Computed values

We ran a collision-limit estimate on ωB97M-V//PBE0-D3(BJ) on the gas-phase reaction Ru(CO)3 → Ru(CO)2 + CO (remark: not checked against measurements; a ground state's spin is unsure) and found that its log10 of an upper bound on the high-pressure rate constant in s⁻¹ at 200 °C is 1.0, its log10 of an upper bound on the high-pressure rate constant in s⁻¹ at 300 °C is 3.9 and its log10 of an upper bound on the high-pressure rate constant in s⁻¹ at 400 °C is 5.9. When the gas-phase oxidative addition of NH₃ to IrCl₃ to form IrH(NH₂)Cl₃ is calculated with r2SCAN-D4//ωB97X-D3(BJ) (remark: the same calculation in ωB97M-V missed its lab check on activation energies; spin-contaminated; strong spin-orbit coupling is left out), the singlet TS enthalpy relative to isolated reactants (T = 298 K) is -19.9 kJ/mol. We ran RPBE//rev-vdW-DF2 on CH₃NCH₂(ads) on the mixed Sc–Si termination of ScSi(010) (unit cell edges c < a < b) (remark: the same calculation in rev-vdW-DF2 missed its lab check; the program warned about an electronic state) and found that its binding energy to the surface (negative if bound) is -1.07 eV and its formation energy referenced to gas-phase CH₄, NH₃ and H₂ is 2.25 eV. When the gas-phase reaction SbMe2(OH) → SbMe2 + OH is calculated with a collision-limit estimate on PBE0-D3(BJ) (remark: not checked against measurements), the log10 of an upper bound on the high-pressure rate constant in s⁻¹ at 200 °C is -19.4, the log10 of an upper bound on the high-pressure rate constant in s⁻¹ at 300 °C is -13.0 and the log10 of an upper bound on the high-pressure rate constant in s⁻¹ at 400 °C is -8.5. When C15 Al₂Sc (Fd3̄m) is calculated with RPBE (remark: not checked against measurements), the Fermi surface area (both spin channels included) is 21.7 Å⁻², the mean Fermi velocity v_F is 4.49 ×10⁵ m/s and the density of states at the Fermi level is 0.629 states/(eV atom). When the gas-phase reaction TaF4(NCO) → TaF4 + NCO is calculated with a collision-limit estimate on ωB97M(2)//PBE0-D3(BJ) (remark: not checked against measurements), the log10 of an upper bound on the high-pressure rate constant in s⁻¹ at 200 °C is -30.2, the log10 of an upper bound on the high-pressure rate constant in s⁻¹ at 300 °C is -21.7 and the log10 of an upper bound on the high-pressure rate constant in s⁻¹ at 400 °C is -15.6. We ran r2SCAN+rVV10//rev-vdW-DF2 on the SiCl/Co(0001) adsorption system (remark: the same calculation in rev-vdW-DF2 missed its lab check; some starts fell apart, so it may be short-lived) and found that its formation energy referenced to gas-phase SiH₄, HCl and H₂ is -1.75 eV. When the gas-phase dissociative electron attachment e⁻ + c-C2H4O → C2H3O⁻ (SMILES [CH]1CO1) + H (parent molecule: ethylene oxide) is calculated with r2SCAN-D4//ωB97X-D3(BJ) (remark: not checked against measurements), the thermochemical threshold E_th(0 K) is 3.91 eV. We ran ωB97M-V//ωB97X-D3(BJ) on the gas-phase dissociative electron attachment e⁻ + SiH(OMe) → Si(OMe)⁻ + H (remark: not checked against measurements) and found that its thermochemical threshold E_th(0 K) is 2.86 eV. When the gas-phase dissociative ionization e⁻ + dmap → (CH3)2NCH2CHO + CH3⁺ + 2 e⁻ (parent molecule: 1-dimethylamino-2-propoxyl radical) is calculated with r2SCAN-D4//ωB97X-D3(BJ) (remark: not checked against measurements), the thermochemical threshold E_th(0 K) is 10.78 eV. When the reaction O-H* + Ru(EtCp)2 → O-Ru(EtCp)* + EtCpH (Ru(EtCp)2 = bis(ethylcyclopentadienyl)ruthenium) at a full inhibitor layer of butylphosphonic acid (bound by BuPO3H2 + OH* → PC4H10O3* + H2O; 1.4 per nm²), less one molecule per cell, on amorphous WO3 with 4.1 OH per nm² (a model of tungsten's native oxide) (1.46 nm² cell, gas at 10 Pa) is calculated with transition-state theory on HSE06-D3(BJ)//r2SCAN+rVV10 (remark: not checked against measurements; from a constrained structure, not a true saddle; one patch of a glass that a learned potential made; the separated products may be too high; with estimated vibrations), the base-10 logarithm of the per-site net rate in s⁻¹ at 150 °C, assuming no competing reactions is -7.2, the base-10 logarithm of the per-site net rate in s⁻¹ at 250 °C, assuming no competing reactions is -3.2 and the base-10 logarithm of the per-site net rate in s⁻¹ at 350 °C, assuming no competing reactions is -2.5. We ran rev-vdW-DF2//r2SCAN+rVV10 on the reaction ZrH3* + F* + H2(g) → ZrH4* + HF(g) at a top Zr atom (originally bonded to 6 F) on β-ZrF₄ (100) surface (simulation cell with a 1.54 nm² cross-section parallel to the surface) (remark: not checked against measurements) and found that its ligand-uptake reaction energy is 2.17 eV.